First-principles data

Formula, Space group, System, Method, Mean distance to the nearest neighbour [Å], Shortest distance from O to its first shell of neighbours [Å], Longest distance from O to its first shell of neighbours [Å]
La4O, Pm-3m, "-2.4% biaxial strain in the (110) plane, other dimensions held", r2SCAN, 2.760, 2.537, 2.568